| Compound | Case | Method | Remark | Cu 2p3/2 BE (vs. EF, one-point calibration to experiment) [eV] | XPS chemical shift of Cu 2p3/2 from the substrate component [eV] | Initial-state Cu 2p3/2 chemical shift referenced to the substrate signal [eV] | Cu 2p3/2 final-state shift vs. the substrate line [eV] |
|---|---|---|---|---|---|---|---|
| adsorbate-free Cu (100) facet | surface Cu atom (bonded to 8 Cu, and to C of the adsorbate; level with the adsorbate-free surface's top heavy atom; one of 4 alike) beside reacted W(CO)6 (split into C5O5W (on Cu) and CO (on Cu)), coverage 0.99 × 10¹⁴ cm⁻² | r2SCAN ΔSCF on r2SCAN+rVV10 geometries | its lab check passed, but had no case like this; other products may be lower | 932.90 | 0.10 | 0.00 | 0.10 |